Computed values

La7Zr5Os3O28 (R-3m); HSE; theoretical Eg (direct): 2.16 eV
BaBe(BF4)F3 (P2_1); r²SCAN; cell volume per atom: 13 A^3/atom
In2SnO2 (P-3); r²SCAN+rVV10; cell volume per atom: 18 A^3/atom
BiGeS4 (P-1); r²SCAN+rVV10; cell volume per atom: 25 A^3/atom
MgPdV2O6 (P-1); r²SCAN+U; cell volume per atom: 12 A^3/atom
Y2ZnGeO6 (Fddd); r²SCAN; total magnetic moment per atom: 0.0 Bohr magnetons per atom
GdB2C (Pmma); r²SCAN; formation energy: -0.5 eV atom⁻¹
Zr2Mn3Ga (P6_3/mmc); GGA-PBEsol; D_calc: 8.07 g/cm3; energy above the convex hull of competing phases: 7 meV atom⁻¹; DOS at the Fermi level: 0.73 per eV per atom
Ta2Ir6C (Fm-3m); r²SCAN; D_calc: 20.01 g/cm3; energy above the convex hull of competing phases: 377 meV atom⁻¹; cohesive energy: 7.65 eV atom⁻¹; DOS at the Fermi level: 0.49 per eV per atom
Mn2Pd (Cmcm); r²SCAN; largest atomic magnetic moment: 3.90 Bohr magnetons; magnetization: 0.00 T; magnitude of the spin polarisation of the Fermi-level density of states: 0.00 %; energy change from FM to the most stable non-FM ordering: -225 meV per magnetic atom
RbAg2F4 (Fddd); r²SCAN; cell volume per atom: 18 A^3/atom
PtGa2S4 (C2/m), spin-paired calculation; r²SCAN+rVV10; formation energy: -0.7 eV atom⁻¹
Mg3Sb4S9 (C2/m); r²SCAN+rVV10; total magnetic moment per atom: 0.0 Bohr magnetons per atom
Ho2CrO5 (Pnma); r²SCAN+U; formation energy: -3.3 eV atom⁻¹
YFeC2(211) (Amm2); r²SCAN; γ_surf: 1.8 J m⁻²
Sr3Co2O5Cl2 (Imm2); r²SCAN+U+rVV10; total magnetic moment per atom: 0.0 Bohr magnetons per atom
Mn2Co2Al3 (I4/mmm); r²SCAN; cell volume per atom: 12 A^3/atom
LaAsS(001) (Pnma); r²SCAN+rVV10; γ_surf: 0.7 J m⁻²
Co6B (P21/m); r²SCAN; cell volume per atom: 10 A^3/atom
CoAl2Se4 (Fd-3m); r²SCAN+rVV10; largest atomic magnetic moment: 2.34 Bohr magnetons; magnetization: 0.00 T; energy change from FM to the most stable non-FM ordering: -41 meV per magnetic atom
K2Ba3Nb2Re2O13 (Cmcm); r²SCAN; cell volume per atom: 14 A^3/atom
KTiTe2 (P-3m1); r²SCAN; cell volume per atom: 31 A^3/atom
Ti3NbP5 (P21/m); r²SCAN+rVV10; total magnetic moment per atom: 0.0 Bohr magnetons per atom
spinel LiCr2O4; r²SCAN+U; B0: 123 GPa
Cu3AlO6 (P2/m); r²SCAN; formation energy: -1.2 eV atom⁻¹
CrVO4 (Cc); r²SCAN+U; largest atomic magnetic moment: 2.34 Bohr magnetons; magnetization: 0.58 T; energy change from FM to the most stable non-FM ordering: 7 meV per magnetic atom; vs measured: CrVO4 (CrVO4 type, Cmcm): ordered moment 2.1 μB (for Cr, neutron diffraction)
ZrCoNi4 (P6_3mc); r²SCAN; largest atomic magnetic moment: 1.84 Bohr magnetons; magnetization: 0.48 T; magnitude of the spin polarisation of the Fermi-level density of states: 65 %; energy change from FM to the most stable non-FM ordering: 25 meV per magnetic atom
Ni2Sc2Te5 (C2/m); r²SCAN+rVV10; D_calc: 6.02 g/cm3; energy above the convex hull of competing phases: 122 meV atom⁻¹; cohesive energy: 4.19 eV atom⁻¹; DOS at the Fermi level: 0.31 per eV per atom
AuInMoS4 (P2_1); r²SCAN+rVV10; cell volume per atom: 21 A^3/atom
Ca3WInAs5 (P-1); r²SCAN; D_calc: 4.97 g/cm3; energy above the convex hull of competing phases: 177 meV atom⁻¹; cohesive energy: 3.80 eV atom⁻¹
YReNSeF2 (Immm); r²SCAN+rVV10; D_calc: 8.00 g/cm3; energy above the convex hull of competing phases: 308 meV atom⁻¹; cohesive energy: 5.70 eV atom⁻¹; DOS at the Fermi level: 0.27 per eV per atom
Bi2ZrSnS6 (Pmn2_1), spin-paired calculation; r²SCAN+rVV10; theoretical bandgap: 1.2 eV